DFT results

1. regular silicon–oxygen bond near the interface of SiO2 on the polar faces of 4H-SiC, 1.7 Å into the amorphous SiO2 from interface 1, the Si face, (0001), of 4H-SiC against SiO2, total charge 0, reaction: among the atoms of Si-O + HF, a step that breaks F-H and forms Si-F and O-H: HISS (remark: one path at one site in one model; not checked against measurements) total-energy change from initial to final state 1.01 eV
2. V_O near the a-Al2O3/1L-MoS2 interface, 6.2 Å into the amorphous Al2O3 from interface 1, total charge 0, reaction: the O vacancy + H2 → 2 H on its cations: HISS (remark: one path at one site in one model; may include a change elsewhere in the stack; not checked against measurements) total-energy change from initial to final state -3.02 eV